Hf2Nb2In (space group I4/mmm)
functional: PBEsol+DMFT
largest lasting moment of a d shell in the paramagnet: 0.093 μB
largest instantaneous moment of a d shell: 1.728 μB
mass enhancement of the quasiparticles: 1.050

Cu3AsTe2Se2 (space group C2, monoclinic)
functional: DFT-PBEsol
volume: 23 Å³ per atom

Ba3Zn3AsP2H3 (space group R3, rhombohedral)
functional: MACE-MPA-0 (machine-learned potential)
bulk modulus: 51 GPa

CaGaAlTe4 (space group P4/nbm, tetragonal)
functional: DFT-PBEsol
elastic constant C13: 16.18 GPa
elastic constant C33: 81.01 GPa
elastic constant C44: 18.70 GPa
Poisson's ratio (Hill average): 0.264
longitudinal speed of sound in a polycrystal: 3.238 km/s
transverse speed of sound in a polycrystal: 1.833 km/s

RbCrF6 (space group R-3, rhombohedral), -1.2% biaxial strain in the (0001) plane
functional: DFT-r2SCAN
strain normal to the (0001) plane: 0.476 %

ordered Sc0.25In0.5Al0.25N (space group R-3m, rhombohedral), +3.6% biaxial strain in the (0001) plane
functional: DFT-r2SCAN
energy relative to the unstrained cell: 40.18 meV/atom
mean in-plane stress, positive in tension: 15.21 GPa

ordered MnCo2Al1.5In1.5 (space group I4/mmm, tetragonal)
functional: DFT-r2SCAN
remark: doubtful: two programs disagree under PBEsol
volume: 14 Å³ per atom

MoPt3 (space group Pmmn, orthorhombic), +1.6% biaxial strain in the (100) plane
functional: PET-OMat-S (machine-learned potential)
lowest optical phonon at the zone centre (negative if imaginary): 64.67 cm⁻¹